Simulation summary

| crystal | theory | junction shift due to drive-in [nm] | R_sh [Ω/sq] | profile abruptness at X_j [nm/decade] | active dopant concentration at the surface [10¹⁹ cm⁻³] |
|---|---|---|---|---|---|
| Si:As (34 nm, 4×10²⁰ cm⁻³) on Si:B (5×10¹⁸ cm⁻³) annealed for 0.4 s at 1150 °C with 2.3× interstitials | VASP (r2SCAN) with the Fermi model | 17.0 | 183 | 2.90 | 15.9 |
| 20 nm of Si with 7.5×10²⁰ cm⁻³ P on 1×10¹⁸ cm⁻³ B, after 0.0047 s at 1250 °C with 0.68 times the interstitials | VASP (r2SCAN) with the Fermi model | 14.7 | 187 | 1.25 | 33.0 |